According to GGA-PBEsol, substitutional gold on the tin site in NiAs-type CuSn (site fraction 1/16) has a D(E) averaged from about 0.4 eV below to about 0.4 eV above E$_{F}$ of 0.321 states/eV per atom. According to LDA, VTe$_{2}$H (space group No. 160) has a hole conductivity effective mass (directional harmonic mean) of 0.428 m0. At the r2SCAN0 level, TeAs$_{2}$ (space group No. 164) (remark: doubtful) shows a calculated largest energy gap near the Fermi level of 0.400 eV and a calculated E$_{gap}$ (HOMO-LUMO) of 0.400 eV. According to GGA-PBEsol, Zn$_{2}$MgK$_{3}$As$_{3}$O$_{12}$ (space group No. 5) has a formation energy per atom of -1.71 eV/atom. At the r²SCAN level, Hf3MoC3N (space group Amm2) shows a D(E) averaged from about 0.4 eV below to about 0.4 eV above E$_{F}$ of 0.317 states/eV per atom. At the r2SCAN+rVV10 level, substitutional silver on the platinum site in Cu$_{4}$PtLa (space group No. 187) (site fraction 1/6) shows a ΔE$_{sub}$ of 1.66 eV. At the GGA-PBEsol level, substitutional cobalt on the calcium site in brownmillerite Al$_{2}$Ca$_{2}$O$_{5}$ (site fraction 1/8) shows a total spin moment m$_{s}$ of the cell of 3 Bohr magnetons and a largest atomic spin magnetic moment of 2.510 Bohr magnetons. At the r2SCAN+D3(BJ) level, an atomically thin sheet of AlNi$_{5}$Se$_{2}$ (space group No. 139) (1L) shows an average nearest-neighbor distance ⟨d$_{NN}$⟩ of 2.353 Å, a thickness between the outermost atoms of 6.511 Å and an a-axis lattice constant of 3.524 Å. At the GGA-PBEsol level, a neutral O vacancy (3-fold site) in AgCuFe2O4 (space group P-6m2) (32-atom cell, from the pure elements) (remark: doubtful: it relaxed to a cell whose proportions differ from the given one's by over 8%) shows a formation enthalpy of 3.03 eV. At the BEEF-vdW level, the PtRh$_{3}$Ir$_{3}$ (0001) surface (space group No. 148) (8.8-Å-thick slab) shows a D(E) averaged from about 0.2 eV below to about 0.2 eV above E$_{F}$ of 1.354 states/eV per atom. According to HSE, the RhRu$_{4}$Ti$_{5}$ (110) surface (space group No. 123) (8.6-Å-thick slab) has a D(E) averaged from about 0.2 eV below to about 0.2 eV above E$_{F}$ of 0.501 states/eV per atom. At the HSE level, Pt$_{7}$ScCa$_{2}$P$_{3}$ (space group No. 119) shows a D(E) averaged from about 0.4 eV below to about 0.4 eV above E$_{F}$ of 0.251 states/eV per atom. According to AM05, the (110) surface of V5MoMn4 (space group P4/mmm) (8.1 Å film) has a work function Φ of 4.35 eV. At the vdW-DF-C09 level, the NiIr$_{2}$ (001) surface (space group No. 139) (5.4-Å-thick slab) shows a work function Φ of 5.59 eV. According to HSE, the K$_{5}$RbAs$_{2}$ (11$\bar{2}$0) surface (space group No. 156) (11.5-Å-thick slab) (remark: doubtful: it includes the strain energy of another functional's geometry) has a surface energy per unit area of 0.24 J m⁻². According to GGA-PBEsol, a neutral nickel-on-ruthenium antisite defect in Al$_{6}$NiCo$_{3}$Ru$_{2}$ (space group No. 47) (24 atoms per supercell) has a D(E) averaged from about 0.4 eV below to about 0.4 eV above E$_{F}$ of 0.433 states/eV per atom. According to r²SCAN, a neutral yttrium monovacancy in Al$_{3}$Zn$_{2}$NiY$_{3}$ (space group No. 189) (27-atom supercell, referenced to the pure elements) has a formation enthalpy of 3.56 eV. At the GGA-PBEsol level, the Co$_{2}$RhRb$_{2}$S$_{4}$ (110) surface (space group No. 69) (4.9-Å-thick slab) shows an electron affinity of 2.88 eV. According to GGA-PBEsol, the (10-10) surface of LaPdSn (space group P-62m) (19.7 Å film) has a work function Φ of 2.81 eV. At the GGA-PBEsol level, the GaNi$_{2}$Si (110) surface (space group No. 123) (7.9-Å-thick slab) shows a work function Φ of 4.86 eV. At the r2SCAN+rVV10 level, the CuNiRu$_{2}$ (110) surface (space group No. 123) (9.0-Å-thick slab) shows a work function Φ of 4.90 eV. According to r²SCAN, a neutral gallium monovacancy (4-fold site) in Ga$_{2}$Zn$_{2}$Y (space group No. 129) (30 atoms per supercell) has an average outward displacement of the defect's nearest neighbors of -0.254 Å and a max. displacement of host atoms of 0.254 Å. At the r²SCAN level, the CrBa$_{3}$N$_{3}$ (0001) surface (space group No. 176) (5.4-Å-thick slab) shows an IP of 1.92 eV. According to GGA-PBEsol, ZrHf (space group No. 187) ((0001) biaxial strain, ε$_{∥}$ = +3%) has a D(E) averaged from about 0.4 eV below to about 0.4 eV above E$_{F}$ of 1.029 states/eV per atom.